Simulation summary

O vacancy near the SiO2/polar-GaN interfaces, 2.5 Å into amorphous SiO2 from interface 1 (Ga face, (0001), of GaN), site bonded to 2 Si by TASK (remark: one site in one model; a lower state of another sort isn't counted; the defect moves or rebonds away from this site; a charge may be bound only by the small cell; the same calculation in HSE06 missed its lab check) -> Fermi level position above the GaN VBM where the stable charge state changes between +2 and 0 1.27 eV
Ga vacancy near the interface of Al2O3 on GaN(0001), 3.4 Å into GaN from interface 1, Ga-face GaN (0001) / Al2O3, 4-fold N coordination by HISS (remark: one site in one model; a metastable level in HSE06; the defect moves or rebonds away from this site; includes a wider rearrangement of the stack; the same calculation in HSE06 missed its lab check) -> Fermi level position above the GaN VBM where the stable charge state changes between +1 and 0 1.30 eV